a Si DB backed by three C atoms near the interface of SiO₂ with the polar faces of 4H-SiC, interface model 2 (0.7 Å into the 4H-SiC from interface 1, the Si face, (0001), of 4H-SiC against SiO2, total charge 0, reaction: Si• + H2 → Si-H + H) was studied in HSE06 + transition-state theory with a kT/h prefactor (remark: one path at one site in one model; this method missed its lab check), where its log10 of the zero-point-corrected forward rate per second (at 125 °C) equals 7.1 and its log10 of the zero-point-corrected forward rate per second (at 400 °C) equals 9.7. a Si•(Si₂O) dangling bond near the SiO₂/Si₀.₇₅Ge₀.₂₅(001) interface with the Si₀.₇₅Ge₀.₂₅ held to the Si in-plane lattice (0.7 Å into the Si0.75Ge0.25 from interface 2, total charge 0, reaction: Si-H → bare Si + H on a nearby anion) was studied in HSE06 + transition-state theory with a kT/h prefactor (remark: one path at one site in one model; this method missed its lab check), where its log10 of the zero-point-corrected forward rate per second (at 125 °C) equals -27.0, its log10 of the zero-point-corrected forward rate per second (at 400 °C) equals -10.4, its log10 of the zero-point-corrected reverse rate per second (at 125 °C) equals 6.1 and its log10 of the zero-point-corrected reverse rate per second (at 400 °C) equals 9.1. oxygen vacancy near the a-SiO₂/a-InGaZnO₄ interface (1.3 Å into the amorphous InGaZnO4 from interface 1, total charge 0, reaction: the O vacancy + H2 → 2 H on its cations) was studied in r²SCAN + transition-state theory with a kT/h prefactor (remark: one path at one site in one model; not checked against measurements), where its log10 of the zero-point-corrected forward rate per second (at 125 °C) equals 5.6, its log10 of the zero-point-corrected forward rate per second (at 400 °C) equals 8.8, its log10 of the zero-point-corrected reverse rate per second (at 125 °C) equals 2.7 and its log10 of the zero-point-corrected reverse rate per second (at 400 °C) equals 7.1.